Calculated properties

Compound & Case & Functional & Remark & Electronic work function [eV] & Work function change relative to the unmodified surface [eV] \\
\hline
bare Ir(100) following sulfur adsorption, 10.2 × 10¹⁴ cm⁻² S added & periodic surface cell, 1.18 nm² in area & RPBE//r2SCAN+rVV10 & r2SCAN+rVV10 missed its lab check on level shifts & 4.94 & -0.46 \\